{"formula": "SrGaAl", "case": "(11-20) film, about 11 Å thick, with Cd for the outermost Al", "xc": "AM05", "electron work function [eV]": 3.28}
{"formula": "Ti2Cu", "sg": "I4/mmm", "case": "(100) surface, 7.2 Å film", "xc": "r2SCAN meta-GGA", "density of electronic states g(E) within roughly 0.2 eV on either side of the Fermi level [states/eV per atom]": 0.981}
{"formula": "In4P3Sb", "sg": "I-42m", "xc": "GGA-PBEsol", "a [angstrom]": 6.041, "c lattice constant [angstrom]": 12.04, "theoretical density [g/cm3]": 5.094, "mean NN distance [angstrom]": 2.581, "average distance between P and its 4 nearest neighbours [angstrom]": 2.565}
{"formula": "Pb4Sb", "sg": "#2", "case": "In_Pb defect (next to 10 Pb and 2 Sb), 1 in 28", "xc": "GGA-PBE", "remark": "doubtful: the cells may differ in a second way, such as a distortion that only some of them made, so their differences needn't come from the stated change", "average distance from the dopant site to its 12 nearest neighbors [angstrom]": 3.534}